DFT results

| Formula | Space group | Theory | Calculated offset of the lowest direct bandgap above the fundamental bandgap in the LAK meta-GGA [eV] |
|---|---|---|---|
| Ge1 Li3 Mg1 P3 | Cc | LAK | 0.06 |